Calculated properties

We ran r2SCAN + T-matrix and Boltzmann transport on a substitutional B impurity at the Se site (B_Se) in sphalerite ZnSe (q = -1, S = 2/2, without phonon–carrier scattering, n_def = 1×10²⁰ cm⁻³) (remark: this method missed its lab check on dopants that give free carriers; the defect's scattering is probably a little low; leaves out scattering by the defect's spin or reorientation) and found that its lattice thermal conductivity at 300 K (with only the defect's force-constant change) is 14.6 W/(m K).

When an O atom (bonded to 1 Ga and 2 Zn; 2.56 Å from the defect) at an O vacancy (charge +2; the missing O was bonded to 2 Ga and 1 Zn; nearest metals Zn at 1.5 Å, Ga at 2.1 Å, Ga at 2.9 Å, Zn at 3.1 Å and Ga at 3.3 Å) in amorphous ternary oxide containing gallium and zinc in a mole ratio of 1 to 1 is calculated with r2SCAN (remark: not checked against measurements; a learned potential made the glass; includes a lasting rearrangement of the glass; without the cell's charged background, about 0.2 eV higher per unit of positive charge; with the core hole its sign may differ), the initial-state O 1s binding-energy shift (relative to its element's mean in the defect-free film) is -0.46 eV and the initial-state O 1s binding-energy shift (relative to the same atom without the defect) is 0.02 eV.

When an In atom (bonded to 5 O; to 6 O without the defect; 2.45 Å from the defect) at an O vacancy (charge 0; the missing O was bonded to 2 In and 2 Ga; nearest metals In at 1.9 Å, Ga at 2.1 Å, Ga at 2.2 Å, In at 2.4 Å and Zn at 2.9 Å) in a-InGaZnO (In:Ga:Zn = 2:1:2) is calculated with r2SCAN (remark: not checked against measurements; a learned potential made the glass; it may ionize in a larger cell; with the core hole its sign may differ), the initial-state In 1s binding-energy shift (relative to its element's mean in the defect-free film) is 0.70 eV and the initial-state In 1s binding-energy shift (relative to the same atom without the defect) is 0.28 eV.

We ran r2SCAN on a substitutional Ir impurity at the Ga site (Ir_Ga) in zinc-blende GaAs (ground-state structure at each charge state q) and found that its lowest principal value of the elastic dipole (positive if it expands the crystal) (charge +1, Fermi level at the valence band top) is -2.8 eV, its middle principal value of the elastic dipole (positive if it expands the crystal) (charge +1, Fermi level at the valence band top) is -2.4 eV and its highest principal value of the elastic dipole (positive if it expands the crystal) (charge +1, Fermi level at the valence band top) is 3.4 eV.

When hexagonal wurtzite AlN with 2.08% anion-site As doping (no external stress, supercell composition Al48N47As, one polar domain) is calculated with r2SCAN+rVV10 (remark: this method missed its lab check), the piezoelectric constant d33 is 5.3 pm/V, the piezoelectric constant d31 is -2.1 pm/V, the piezoelectric constant d15 is -2.6 pm/V and the piezoelectric constant d33,f of a clamped film (along c) is 4.09 pm/V.

We ran r2SCAN+rVV10 on the reaction Si-H + H2 → Si-H + H2 of one molecule with one Si-H bond in amorphous SiCN:H with a hydrogen content of 21 at.% (simulation cell Si46N32C26H28) (at one 1.49 Å bond picked as typical, with the attacked Si bonded to 1 H, 1 N and 2 C, and the leaving H to 1 Si, before the molecule comes) (remark: the glass is a bond-switching model) and found that its Bader charge of the attacked Si is 2.80 e and its Bader charge of the leaving H is -0.67 e.

When a near-interface V_Ga at Al2SiO5/GaN(0001) (GaN/Al2SiO5, Ga-polar (0001) GaN at interface 1, 6.1 Å into GaN, 4×N coordination, EF at VBM of GaN, against α-Ga) is calculated with r2SCAN (remark: one site in one model; the defect moves or rebonds away from this site; not converged with the cell's size; an unsure charge correction; not checked against measurements), the formation energy (charge +4) is 6.56 eV.

When a lone N atom on free-standing monolayer h-BN with one B vacancy whose 3 bordering atoms are exchanged for O is calculated with rev-vdW-DF2 on r2SCAN+rVV10 geometries (remark: barely checked against measurements; a lower state that displaces an atom of the sheet isn't counted), the binding energy (at its deepest site, against the free atom, positive if bound) is 0.81 eV.

When ZnTe (F-43m) with N on 6.25% of the Te sites (1.1×10²¹ cm⁻³) (periodic array of neutral dopants, at the undoped r2SCAN+rVV10 lattice, no spin-orbit coupling) is calculated with r2SCAN (remark: not checked against measurements), the shift of the valence band edge on doping (aligned at the host's cores) is -0.030 eV, the spectral weight kept by the valence band edge is 89 %, the share of the valence band edge on N is 2.7 %, the shift of the conduction band edge on doping (aligned at the host's cores) is -0.593 eV, the spectral weight kept by the conduction band edge is 74 % and the share of the conduction band edge on N is 6.2 %.

We ran rev-vdW-DF2 on the band of the symmetric C-H stretch of CH3 bonded to Al (3 modes per cell) at the reacting site after the step O-SiMe3* + [AlMe2(OiPr)]2 → O-Al2Me3(OiPr)2* + SiMe4 (earlier: SiMe3(NMe2) binds at O-H and loses NMe2 as HNMe2) on low-cristobalite SiO2(101) (single-silanol coverage: 4.9 nm⁻²) (in-plane cell area of 1.6 nm²) (remark: the product may have lower forms) and found that its mean length of the stretching bonds is 1.105 Å.

When an O atom (neighbours Zn at 1.91 Å (which has 3 O), In at 2.11 Å (6 O), Zn at 2.13 Å (4 O), Zn at 2.18 Å (4 O); 2.73 Å from the defect) at an O vacancy (charge +2; the missing O was bonded to 4 Zn; nearest metals Zn at 1.5 Å, Zn at 1.9 Å, Zn at 2.8 Å, Zn at 2.9 Å and Zn at 3.0 Å) in amorphous In-Zn oxide (In:Zn = 1:3) is calculated with HSE06 on r2SCAN geometries (remark: such values missed their lab check; a learned potential made the glass; includes a lasting rearrangement of the glass), the quadrupole coupling C_Q of ¹⁷O is -1.77 MHz and the field-gradient asymmetry η is 0.70.

When a bilayer of SnSSe (S-Sn-Se from the bottom) in AbC AcB stacking (sites labeled bottom to top, uppercase for anions and lowercase for cations) is calculated with rev-vdW-DF2 (remark: not checked against measurements), the valence band maximum relative to the vacuum above is -5.945 eV and the conduction band minimum relative to the vacuum above is -5.370 eV.

We ran PBEsol ΔSCF on HSE06 geometries on an O atom (bonded to 1 H at 1.00 Å, 1 Zn at 1.99 Å and 1 In at 2.08 Å; bonded to the added H; 2.1 Å into the amorphous InGaZn4O7 from the interface) at N on O's site with added H (charge +6; 4.0 Å into the amorphous InGaZn4O7 from the interface) in a stack of non-crystalline HfO2 layer over a non-crystalline InGaZn4O7 underlayer (remark: atoms' shifts narrowly missed their lab check; one small model of the interface; includes a wider rearrangement of the stack; an unsure alignment; atoms move off their sites) and found that its core-level O 1s binding-energy shift (relative to the same atom without the defect) is 1.66 eV, its initial-state part of the O 1s shift (relative to the same atom without the defect) is 0.88 eV and its final-state (screening) part of the O 1s shift (relative to the same atom without the defect) is 0.78 eV.

When a substitutional Ir impurity at the Sn site (Ir_Sn) in ordered inverse spinel Zn2SnO4 (No. 91) is calculated with r2SCAN, the distance from the Ir atom to its nearest neighbour, O (charge +2) is 1.92 Å, the displacement of the Ir atom from the lattice site (charge +2) is 0.02 Å, the distance from the Ir atom to its nearest neighbour, O (charge +1) is 1.96 Å, the displacement of the Ir atom from the lattice site (charge +1) is 0.04 Å, the distance from the Ir atom to its nearest neighbour, O (charge 0) is 2.01 Å and the displacement of the Ir atom from the lattice site (charge 0) is 0.06 Å.

When AlH(CH3)/θ-CuAl2(001) (Al termination, I precoverage 6.8 nm⁻²) (in-plane cell area 1.46 nm²) is calculated with r2SCAN+rVV10//rev-vdW-DF2 (remark: the same calculation in rev-vdW-DF2 missed its lab check on clean surfaces; the surface itself rearranges; it binds differently on the clean surface), the change in adsorption energy from the clean surface (positive if weaker) is -0.34 eV.

When vacancy-mediated migration of Si in Ni2Al3 (No. 164) (on the Ni sublattice, in a pair with one Ni vacancy) is calculated with optB86b-vdW on r2SCAN geometries (remark: not checked against measurements), the solute-vacancy binding energy (positive if they attract) is 0.22 eV.